Ca3ZnF8 (Cmmm), -1.2% biaxial strain in the (100) plane; DFT (PBE); calculated band gap: 5.61 eV